* hydrogen-terminated silicon (110) with one hydrogen atom on each outermost silicon atom, surface Si atom (bonded to 3 Si, and to O of the adsorbate; 0.2 Å above the adsorbate-free surface's top heavy atom) beside reacted RuO4 (split into HO3Ru (with H from the slab, on Si) and O (on Si)), coverage 0.80 per nm²: r2SCAN on r2SCAN+rVV10 geometries (remark: other products may be lower) ground-state partial charge on Si from Bader analysis 1.07 e, Q_Bader of Si (final state, incl. core-hole charge) 0.10 e